Computed values

compound, system, theory, remark, "H binding energy for a Fermi level at the top of the Si valence band, measured from interstitial H lying 8.5 Å into the Si (positive means bound) [eV]", "binding energy EB (reference: H interstitial 8.5 Å into the Si, EF = (EC + EV)/2 in Si, positive means bound) [eV]", "binding energy EB in the n-type limit (EF at the Si CBM, reference: H interstitial 8.5 Å into the Si, positive means bound) [eV]"
near-interfacial B_Si defect with H incorporated in Si3N4-on-Si(001), 0.7 Å into the Si from interface 1, HSE06, one site in one model; includes a wider rearrangement of the stack; not checked against measurements, 0.96, 1.88, 1.34